| compound | symmetry | method | bulk modulus B_0 [GPa] |
|---|---|---|---|
| LuBiO3 | R3c | PBEsol+D3(BJ) | 124 |
| HgZnSSe | No. 186 | MACE-MPA-0 (machine-learned potential) | 52 |
| BaZn2Si | No. 194 | PET-MAD-S 1.6 (machine-learned potential) | 49 |
| MoIrAu | P21/m | r2SCAN meta-GGA | 270 |
| Cr2Ni3Ir3 | No. 69 | DFT (PBEsol) | 284 |
| NaLi3Ta4O12 | Im-3 | DFT (PBEsol) | 144 |
| YTiH6 | Fm-3m | SevenNet-l3i5 (machine-learned potential) | 54 |
| Ti5Cu3Pt2 | No. 156 | EAM (force field) | 123 |